1. orthorhombic MoO3 (#20): r2SCAN+D4 calculated isolated monolayer bandgap 0.92 eV